Calculated properties

r²SCAN+D3 gives C2 I3 O2 Os1 (Cm, No. 8) a formation energy per atom of -0.49 eV/atom.
r²SCAN, of the electrons alone, at long wavelengths predicts that lithium strontium vanadate (Cc, No. 9) has a refractive index n of 1.801 and a birefringence magnitude of 0.054.
rev-vdW-DF2 predicts that Cs1 I3 Sc1 (P63/mmc, No. 194) has a magnetic moment of 0.00 μ_B/atom.
r²SCANh gives titanium(IV) oxide (P-31m, No. 162) a formation energy per atom of -3.27 eV/atom. In experiments on TiO2 (orthorhombic), the formation enthalpy is -912 kJ/mol (293 K).
DFT-r2SCAN gives Ba1 I5 Li4 (P4/nmm, No. 129) a highest magnetic moment on any atom of 0.24 μ_B, a saturation magnetic polarisation Js of 0.04 T and an energy gain of the FM state over the most stable alternative spin configuration of 0.0 meV per magnetic atom.
DFT-r2SCAN gives Be2 Eu1 Si2 Yb1 (P-3m1, No. 164) a formation energy per atom of -0.49 eV/atom.
r²SCAN+U predicts that Al1 Cr1 Ga2 O6 (Cmc21, No. 36) has a formation energy per atom of -2.48 eV/atom.
DFT-PBE predicts that B4 Co2 Cr1 (Immm, No. 71) has a ρ of 6.60 g/cm³, a signed distance to the hull of all other phases (positive above) of 5 meV/atom, an atomization energy per atom of 6.00 eV/atom and a total DOS at the Fermi energy of 0.42 per eV per atom.
r²SCAN+U gives vanadium dioxide fluoride (Pm, No. 6) a magnetic moment of 0.00 μ_B/atom.
DFT-r2SCAN predicts that Gd3 Ru2 Si3 (Cmcm, No. 63) has a highest magnetic moment on any atom of 7.12 μ_B, a saturation magnetic polarisation Js of 0.00 T, a magnitude of the spin polarisation P at the Fermi energy of 0.0 % and an energy gain of the FM state over the most stable alternative spin configuration of -7 meV per magnetic atom.
DFT-r2SCAN predicts that Cr7 Fe2 In2 S16 (R3m, No. 160) has a V/N of 19.2 Å^3/atom.
Slack's formula on PBEsol's elastic constants gives Cd1 O3 Po1 (Pna21, No. 33) a κL (Slack, 300 K) of 1.1 W/(m K).